First-principles data

PET-OMat-S (machine-learned potential) run on Cu2Co5Ni [P4/mmm] finished: elastic stiffness constant C44 = 118.3 GPa, ν_VRH = 0.307, isotropic aggregate V_P = 5.547 km/s, polycrystalline transverse sound velocity = 2.928 km/s, θ_D from elastic constants = 436.8 K